[rev-vdW-DF2] the reaction Ti(NH)I2* → TiI2* + NH* on N/Ti-terminated TiN(100) (remark: the saddle has no imaginary mode on a rigid slab): stretched Ti-N bond length in the TS geometry (bond breaking) = 3.63 Å, q_ads(TS), net Bader charge = -0.71 e, ΔE_ZPE‡ for the forward reaction = -0.02 eV
[rev-vdW-DF2] reaction Ti(N(CH3)2)2* + H* → Ti(N(CH3)2)* + HN(CH3)2* on Al-terminated γ-TiAl(110) (remark: the saddle is only one stage's, and another may be higher; DFT didn't follow the whole path): stretched Ti-N bond length in the TS geometry (bond breaking) = 2.04 Å, d(N–H) at the transition state for the incipient bond = 1.44 Å, imaginary frequency of the transition state (magnitude, rigid slab) = 1117 cm-1, q_ads(TS), net Bader charge = -0.30 e, ΔE_ZPE‡ for the forward reaction = -0.03 eV
[rev-vdW-DF2] reaction Ti(N(CH3)2)2Cl2* + H* → Ti(N(CH3)2)Cl2* + HN(CH3)2* on Si-terminated C54-TiSi2(111): stretched Ti-N bond length in the TS geometry (bond breaking) = 3.79 Å, d(N–H) at the transition state for the incipient bond = 1.45 Å, imaginary frequency of the transition state (magnitude, rigid slab) = 1251 cm-1, q_ads(TS), net Bader charge = -0.87 e, ΔE_ZPE‡ for the forward reaction = -0.08 eV